DFT results

At the r2SCAN level, intermetallic Ca2Ni4In3 in Cmce shows a magnetization M of 0.00 Bohr magnetons per atom.

At the r2SCAN level, TiNiSi-type TiPtGe shows a magnetization M of 0.00 Bohr magnetons per atom.

At the PBEsol level, Chevrel-phase Mo3S4 shows a magnetization M of 0.00 Bohr magnetons per atom.

According to r2SCAN, intermetallic Nb6Mo5Ru in Immm has a magnetization M of 0.00 Bohr magnetons per atom.